Calculated properties

Q: What does LDA on r2SCAN+rVV10 geometries give for a ferroelectric o-phase (Pca21) Hf0.5Zr0.5O2 (001) layer between two grounded W (110) contacts (8 cation planes thick, ordered alloy, bcc W strained to fit the film, abrupt single-domain model, polarization counted from cubic fluorite, with 1/2 O removed and 1/2 F added for each outermost cation at its top interface, polarized away from the top interface) (remark: not checked against measurements; includes any change in the interface's reconstruction)?
A: The energy change from the stoichiometric interface (relative to O2 and F2 at 0 K, uncorrected) is 0.71 eV per O replaced.

Q: What does PBEsol on r2SCAN+rVV10 geometries give for a ferroelectric o-phase (Pca21) Hf0.5Zr0.5O2 (111) layer between two grounded Ru (0001) contacts (6 cation planes thick, ordered alloy, hcp Ru strained to fit the film, abrupt single-domain model, polarization counted from cubic fluorite, with 1/2 O removed and 1/2 F added for each outermost cation at its top interface, polarized away from the top interface) (remark: not checked against measurements; includes any change in the interface's reconstruction)?
A: The energy change from the stoichiometric interface (relative to O2 and F2 at 0 K, uncorrected) is 0.06 eV per O replaced.